Relaxed structures from a DFT study of the etch step SF4(g) → F (on 2 Zn) + SF3 (on 1 O) (SF4 breaking its S-F bond) on bare wurtzite ZnO(10-10)

They can include metastable forms, forms that only their symmetry keeps from distorting, and reference structures, such as a clean host or a free molecule. Many lattices were held, and may come from another functional. Learned potentials proposed many of the starting structures, and made any amorphous part.

A slab (4 F, 64 O, 1 S and 64 Zn atoms), relaxed in r2SCAN+rVV10 with the first 64 atoms held:
133
Lattice="12.9027 0 0 0 10.3924 0 0 0 27.5" pbc="T T F"
O 1.611 1.972 6
O 4.837 1.972 6
O 8.062 1.972 6
O 11.288 1.972 6
O 1.611 7.168 6
O 4.837 7.168 6
O 8.062 7.168 6
O 11.288 7.168 6
Zn 1.607 0.163 6.344
Zn 4.833 0.163 6.344
Zn 8.059 0.163 6.344
Zn 11.284 0.163 6.344
Zn 1.607 5.359 6.344
Zn 4.833 5.359 6.344
Zn 8.059 5.359 6.344
Zn 11.284 5.359 6.344
Zn 3.224 2.578 6.815
Zn 6.45 2.578 6.815
Zn 9.675 2.578 6.815
Zn 12.901 2.578 6.815
Zn 3.224 7.774 6.815
Zn 6.45 7.774 6.815
Zn 9.675 7.774 6.815
Zn 12.901 7.774 6.815
O 3.22 4.541 6.964
O 6.446 4.541 6.964
O 9.671 4.541 6.964
O 12.897 4.541 6.964
O 3.22 9.737 6.964
O 6.446 9.737 6.964
O 9.671 9.737 6.964
O 12.897 9.737 6.964
O 0.003 1.941 8.765
O 3.228 1.941 8.765
O 6.454 1.941 8.765
O 9.68 1.941 8.765
O 0.003 7.137 8.765
O 3.228 7.137 8.765
O 6.454 7.137 8.765
O 9.68 7.137 8.765
Zn -0.001 5.179 8.878
Zn 3.225 5.179 8.878
Zn 6.45 5.179 8.878
Zn 9.676 5.179 8.878
Zn -0.001 10.376 8.878
Zn 3.225 10.376 8.878
Zn 6.45 10.376 8.878
Zn 9.676 10.376 8.878
Zn 1.616 2.556 9.675
Zn 4.841 2.556 9.675
Zn 8.067 2.556 9.675
Zn 11.293 2.556 9.675
Zn 1.616 7.752 9.675
Zn 4.841 7.752 9.675
Zn 8.067 7.752 9.675
Zn 11.293 7.752 9.675
O 1.612 4.53 9.758
O 4.838 4.53 9.758
O 8.064 4.53 9.758
O 11.289 4.53 9.758
O 1.612 9.726 9.758
O 4.838 9.726 9.758
O 8.064 9.726 9.758
O 11.289 9.726 9.758
O 1.623 1.94 11.564
O 4.853 1.938 11.561
O 8.066 1.945 11.572
O 11.302 1.938 11.566
Zn 1.613 5.166 11.631
Zn 4.858 5.171 11.625
Zn 8.075 5.16 11.64
Zn 11.305 5.156 11.646
O 1.637 7.138 11.569
O 4.849 7.137 11.56
O 8.055 7.135 11.571
O 11.301 7.132 11.567
Zn 1.614 10.354 11.641
Zn 4.852 10.352 11.64
Zn 8.079 10.357 11.642
Zn 11.3 10.351 11.644
Zn 0.014 2.583 12.457
Zn 3.244 2.556 12.463
Zn 6.448 2.568 12.479
Zn 9.686 2.583 12.452
O 3.243 4.527 12.526
Zn 0.018 7.775 12.457
Zn 3.255 7.802 12.473
Zn 6.439 7.794 12.485
Zn 9.678 7.775 12.451
O 3.232 9.759 12.549
O 0.017 4.545 12.569
O 6.451 4.537 12.563
O 9.687 4.545 12.558
O 0.007 9.736 12.56
O 9.687 9.736 12.556
O 6.464 9.754 12.555
O 0.013 1.943 14.371
O 3.235 1.945 14.369
O 9.694 1.937 14.364
O 6.448 1.951 14.398
Zn 3.16 5.208 14.375
Zn 6.537 5.206 14.446
O 0.021 7.134 14.373
O 3.247 7.15 14.357
O 9.682 7.139 14.369
O 6.44 7.15 14.381
Zn 0.025 5.17 14.524
Zn 9.706 5.174 14.51
Zn 3.245 10.345 14.505
Zn 6.45 10.343 14.509
Zn 0.011 10.365 14.51
Zn 9.692 10.359 14.508
Zn 1.624 2.739 15.018
Zn 8.083 2.736 15.005
Zn 11.301 2.754 14.998
Zn 11.304 7.948 14.993
Zn 1.638 7.957 15
Zn 8.061 7.955 15
Zn 4.836 2.588 15.18
O 1.655 4.562 15.342
O 4.834 4.592 15.293
O 8.086 4.556 15.319
O 11.313 4.567 15.34
Zn 4.838 7.88 15.274
O 1.624 9.771 15.332
O 4.846 9.75 15.329
O 8.076 9.772 15.327
O 11.303 9.761 15.333
F 4.734 6.692 16.94
S 4.463 4.842 17.108
F 4.466 3.007 17.18
F 6.019 4.766 17.311
F 4.34 4.937 18.747

A slab (4 F, 64 O, 1 S and 64 Zn atoms), relaxed in r2SCAN+rVV10 with the first 64 atoms held:
133
Lattice="12.9027 0 0 0 10.3924 0 0 0 27.5" pbc="T T F"
O 1.611 1.972 6
O 4.837 1.972 6
O 8.062 1.972 6
O 11.288 1.972 6
O 1.611 7.168 6
O 4.837 7.168 6
O 8.062 7.168 6
O 11.288 7.168 6
Zn 1.607 0.163 6.344
Zn 4.833 0.163 6.344
Zn 8.059 0.163 6.344
Zn 11.284 0.163 6.344
Zn 1.607 5.359 6.344
Zn 4.833 5.359 6.344
Zn 8.059 5.359 6.344
Zn 11.284 5.359 6.344
Zn 3.224 2.578 6.815
Zn 6.45 2.578 6.815
Zn 9.675 2.578 6.815
Zn 12.901 2.578 6.815
Zn 3.224 7.774 6.815
Zn 6.45 7.774 6.815
Zn 9.675 7.774 6.815
Zn 12.901 7.774 6.815
O 3.22 4.541 6.964
O 6.446 4.541 6.964
O 9.671 4.541 6.964
O 12.897 4.541 6.964
O 3.22 9.737 6.964
O 6.446 9.737 6.964
O 9.671 9.737 6.964
O 12.897 9.737 6.964
O 0.003 1.941 8.765
O 3.228 1.941 8.765
O 6.454 1.941 8.765
O 9.68 1.941 8.765
O 0.003 7.137 8.765
O 3.228 7.137 8.765
O 6.454 7.137 8.765
O 9.68 7.137 8.765
Zn -0.001 5.179 8.878
Zn 3.225 5.179 8.878
Zn 6.45 5.179 8.878
Zn 9.676 5.179 8.878
Zn -0.001 10.376 8.878
Zn 3.225 10.376 8.878
Zn 6.45 10.376 8.878
Zn 9.676 10.376 8.878
Zn 1.616 2.556 9.675
Zn 4.841 2.556 9.675
Zn 8.067 2.556 9.675
Zn 11.293 2.556 9.675
Zn 1.616 7.752 9.675
Zn 4.841 7.752 9.675
Zn 8.067 7.752 9.675
Zn 11.293 7.752 9.675
O 1.612 4.53 9.758
O 4.838 4.53 9.758
O 8.064 4.53 9.758
O 11.289 4.53 9.758
O 1.612 9.726 9.758
O 4.838 9.726 9.758
O 8.064 9.726 9.758
O 11.289 9.726 9.758
O 1.592 1.928 11.536
O 4.873 1.935 11.543
O 8.059 1.964 11.595
O 11.326 1.953 11.594
Zn 8.073 5.147 11.644
Zn 1.583 5.152 11.631
Zn 4.871 5.179 11.61
O 1.617 7.126 11.566
O 4.869 7.143 11.561
O 8.074 7.126 11.566
O 11.304 7.123 11.563
Zn 1.613 10.352 11.643
Zn 4.847 10.357 11.641
Zn 8.087 10.376 11.639
Zn 11.313 10.367 11.647
Zn 11.303 5.14 11.654
Zn 3.226 2.583 12.373
Zn 3.241 7.764 12.437
Zn 9.695 7.779 12.449
Zn 6.429 2.567 12.522
Zn 9.7 2.583 12.47
O 3.25 4.555 12.493
Zn 0.007 7.782 12.463
Zn 6.474 7.807 12.452
O 3.234 9.709 12.521
Zn 0.05 2.555 12.555
O 0.006 4.524 12.576
O 6.441 4.541 12.583
O 9.677 4.546 12.572
O 0.009 9.744 12.581
O 9.691 9.743 12.554
O 6.47 9.765 12.561
O 3.206 1.921 14.174
Zn 3.13 5.15 14.344
O 9.697 1.954 14.396
O 0.013 7.101 14.362
O 3.28 7.108 14.361
O 6.447 7.142 14.359
O 9.688 7.137 14.367
Zn 3.195 10.377 14.448
Zn 6.479 0.005 14.501
O 0.118 1.971 14.491
O 6.406 2.004 14.468
Zn 0.015 5.12 14.538
Zn 6.502 5.186 14.455
Zn 9.686 5.167 14.525
Zn 0.037 10.39 14.548
Zn 9.702 10.371 14.508
Zn 11.352 2.727 15.026
Zn 8.084 2.754 15.036
Zn 1.636 7.903 14.978
Zn 11.318 7.949 14.984
Zn 4.852 8.011 15.011
Zn 8.075 7.957 14.985
Zn 4.718 2.402 15.279
Zn 1.803 2.683 15.316
O 1.647 4.57 15.338
O 11.286 4.55 15.344
O 1.641 9.711 15.326
O 4.836 9.833 15.297
O 8.077 9.772 15.321
O 11.311 9.762 15.326
O 4.805 4.548 15.403
O 8.051 4.58 15.355
F 3.393 2.486 16.707
F 5.201 6.31 16.885
S 4.432 4.89 17.052
F 5.662 3.984 17.457
F 4.329 5.278 18.683

A slab (4 F, 64 O, 1 S and 64 Zn atoms), relaxed in r2SCAN+rVV10 with the first 64 atoms held:
133
Lattice="12.9027 0 0 0 10.3924 0 0 0 27.5" pbc="T T F"
O 1.611 1.972 6
O 4.837 1.972 6
O 8.062 1.972 6
O 11.288 1.972 6
O 1.611 7.168 6
O 4.837 7.168 6
O 8.062 7.168 6
O 11.288 7.168 6
Zn 1.607 0.163 6.344
Zn 4.833 0.163 6.344
Zn 8.059 0.163 6.344
Zn 11.284 0.163 6.344
Zn 1.607 5.359 6.344
Zn 4.833 5.359 6.344
Zn 8.059 5.359 6.344
Zn 11.284 5.359 6.344
Zn 3.224 2.578 6.815
Zn 6.45 2.578 6.815
Zn 9.675 2.578 6.815
Zn 12.901 2.578 6.815
Zn 3.224 7.774 6.815
Zn 6.45 7.774 6.815
Zn 9.675 7.774 6.815
Zn 12.901 7.774 6.815
O 3.22 4.541 6.964
O 6.446 4.541 6.964
O 9.671 4.541 6.964
O 12.897 4.541 6.964
O 3.22 9.737 6.964
O 6.446 9.737 6.964
O 9.671 9.737 6.964
O 12.897 9.737 6.964
O 0.003 1.941 8.765
O 3.228 1.941 8.765
O 6.454 1.941 8.765
O 9.68 1.941 8.765
O 0.003 7.137 8.765
O 3.228 7.137 8.765
O 6.454 7.137 8.765
O 9.68 7.137 8.765
Zn -0.001 5.179 8.878
Zn 3.225 5.179 8.878
Zn 6.45 5.179 8.878
Zn 9.676 5.179 8.878
Zn -0.001 10.376 8.878
Zn 3.225 10.376 8.878
Zn 6.45 10.376 8.878
Zn 9.676 10.376 8.878
Zn 1.616 2.556 9.675
Zn 4.841 2.556 9.675
Zn 8.067 2.556 9.675
Zn 11.293 2.556 9.675
Zn 1.616 7.752 9.675
Zn 4.841 7.752 9.675
Zn 8.067 7.752 9.675
Zn 11.293 7.752 9.675
O 1.612 4.53 9.758
O 4.838 4.53 9.758
O 8.064 4.53 9.758
O 11.289 4.53 9.758
O 1.612 9.726 9.758
O 4.838 9.726 9.758
O 8.064 9.726 9.758
O 11.289 9.726 9.758
O 4.829 1.916 11.539
O 8.096 1.942 11.539
O 1.647 1.945 11.594
O 11.272 1.954 11.6
Zn 11.314 5.147 11.642
Zn 4.807 5.154 11.637
Zn 8.091 5.16 11.636
O 1.613 7.123 11.563
O 4.814 7.134 11.558
O 8.083 7.141 11.565
O 11.305 7.134 11.563
Zn 4.831 10.345 11.644
Zn 8.041 10.38 11.621
Zn 11.292 10.375 11.634
Zn 1.63 5.137 11.651
Zn 1.619 10.363 11.651
Zn 6.452 2.639 12.371
Zn 6.44 7.73 12.424
Zn 9.699 7.774 12.437
Zn 0.016 2.577 12.469
Zn 9.641 2.596 12.531
O 6.452 4.592 12.504
Zn 0.013 7.78 12.456
Zn 3.212 7.772 12.469
O 6.468 9.69 12.549
Zn 3.283 2.552 12.552
O 0.012 4.54 12.564
O 3.228 4.518 12.57
O 9.697 4.555 12.553
O 3.226 9.735 12.586
O 9.653 9.746 12.564
O 12.891 9.746 12.571
O 6.513 1.929 14.147
Zn 6.348 0.049 14.388
Zn 9.732 0.052 14.395
O 0.013 1.952 14.398
O 0.003 7.139 14.373
O 3.223 7.08 14.37
O 6.417 7.123 14.354
O 9.714 7.162 14.365
O 3.346 1.955 14.483
O 9.594 1.983 14.473
Zn 3.271 5.084 14.541
Zn 6.427 5.107 14.466
Zn 9.696 5.143 14.501
Zn 0.026 5.158 14.516
Zn 3.225 10.391 14.545
Zn 12.899 10.378 14.527
Zn 1.677 2.726 15.017
Zn 11.276 2.754 15.012
Zn 8.053 7.768 14.966
Zn 1.635 7.933 14.991
Zn 4.804 7.932 14.99
Zn 11.324 7.976 15.011
Zn 5.069 2.607 15.336
Zn 7.918 2.74 15.306
O 1.622 4.548 15.342
O 4.87 4.484 15.335
O 8.069 4.623 15.289
O 11.307 4.574 15.331
O 1.606 9.748 15.336
O 4.861 9.742 15.324
O 11.244 9.796 15.349
O 8.047 9.699 15.417
F 6.611 2.07 16.668
S 8.249 10.218 17.091
F 9.047 8.857 17.333
F 6.817 9.688 17.398
F 8.427 0.123 18.712

A slab (4 F, 64 O, 1 S and 64 Zn atoms), relaxed in r2SCAN+rVV10 with the first 64 atoms held:
133
Lattice="12.9027 0 0 0 10.3924 0 0 0 27.5" pbc="T T F"
O 1.611 1.972 6
O 4.837 1.972 6
O 8.062 1.972 6
O 11.288 1.972 6
O 1.611 7.168 6
O 4.837 7.168 6
O 8.062 7.168 6
O 11.288 7.168 6
Zn 1.607 0.163 6.344
Zn 4.833 0.163 6.344
Zn 8.059 0.163 6.344
Zn 11.284 0.163 6.344
Zn 1.607 5.359 6.344
Zn 4.833 5.359 6.344
Zn 8.059 5.359 6.344
Zn 11.284 5.359 6.344
Zn 3.224 2.578 6.815
Zn 6.45 2.578 6.815
Zn 9.675 2.578 6.815
Zn 12.901 2.578 6.815
Zn 3.224 7.774 6.815
Zn 6.45 7.774 6.815
Zn 9.675 7.774 6.815
Zn 12.901 7.774 6.815
O 3.22 4.541 6.964
O 6.446 4.541 6.964
O 9.671 4.541 6.964
O 12.897 4.541 6.964
O 3.22 9.737 6.964
O 6.446 9.737 6.964
O 9.671 9.737 6.964
O 12.897 9.737 6.964
O 0.003 1.941 8.765
O 3.228 1.941 8.765
O 6.454 1.941 8.765
O 9.68 1.941 8.765
O 0.003 7.137 8.765
O 3.228 7.137 8.765
O 6.454 7.137 8.765
O 9.68 7.137 8.765
Zn -0.001 5.179 8.878
Zn 3.225 5.179 8.878
Zn 6.45 5.179 8.878
Zn 9.676 5.179 8.878
Zn -0.001 10.376 8.878
Zn 3.225 10.376 8.878
Zn 6.45 10.376 8.878
Zn 9.676 10.376 8.878
Zn 1.616 2.556 9.675
Zn 4.841 2.556 9.675
Zn 8.067 2.556 9.675
Zn 11.293 2.556 9.675
Zn 1.616 7.752 9.675
Zn 4.841 7.752 9.675
Zn 8.067 7.752 9.675
Zn 11.293 7.752 9.675
O 1.612 4.53 9.758
O 4.838 4.53 9.758
O 8.064 4.53 9.758
O 11.289 4.53 9.758
O 1.612 9.726 9.758
O 4.838 9.726 9.758
O 8.064 9.726 9.758
O 11.289 9.726 9.758
O 1.601 1.937 11.542
O 4.871 1.928 11.537
O 8.042 1.95 11.593
O 11.306 1.964 11.594
Zn 4.873 5.145 11.64
Zn 11.296 5.149 11.639
Zn 1.605 5.178 11.61
O 1.607 7.142 11.559
O 4.857 7.12 11.565
O 8.076 7.123 11.565
O 11.302 7.127 11.565
Zn 1.632 10.36 11.641
Zn 4.854 10.351 11.645
Zn 8.054 10.364 11.647
Zn 11.279 10.376 11.637
Zn 8.079 5.139 11.652
Zn 3.244 2.594 12.382
Zn 0.003 7.821 12.432
Zn 3.238 7.755 12.44
Zn 0.038 2.555 12.513
Zn 9.665 2.584 12.469
O 3.21 4.563 12.525
Zn 6.467 7.777 12.463
Zn 9.685 7.776 12.454
O 3.235 9.702 12.525
Zn 6.413 2.552 12.558
O 0.025 4.531 12.563
O 6.468 4.52 12.559
O 9.701 4.547 12.582
O 6.456 9.739 12.583
O 9.676 9.741 12.555
O 12.901 9.776 12.555
O 3.253 1.916 14.176
O 0.026 7.15 14.337
O 9.673 1.954 14.394
Zn 3.316 5.15 14.403
Zn 12.857 5.197 14.406
O 3.192 7.106 14.366
O 6.465 7.098 14.363
O 9.699 7.134 14.374
Zn 12.896 0.013 14.498
O 0.072 2.01 14.465
O 6.352 1.958 14.491
Zn 6.472 5.114 14.517
Zn 9.701 5.163 14.542
Zn 3.272 10.374 14.453
Zn 9.665 10.371 14.506
Zn 6.429 10.38 14.551
Zn 8.014 2.724 15.025
Zn 11.289 2.747 15.022
Zn 4.841 7.892 14.988
Zn 8.065 7.944 14.983
Zn 1.624 8.012 14.996
Zn 11.31 7.97 14.98
Zn 1.756 2.419 15.292
Zn 4.662 2.667 15.326
O 4.847 4.544 15.295
O 8.097 4.546 15.347
O 4.824 9.702 15.33
O 1.628 9.829 15.298
O 8.062 9.757 15.331
O 11.296 9.784 15.318
O 11.345 4.571 15.366
O 1.62 4.566 15.453
F 3.076 2.476 16.71
F 0.801 6.191 16.916
S 1.486 4.761 17.158
F 2.968 5.25 17.225
F 1.388 5.121 18.8
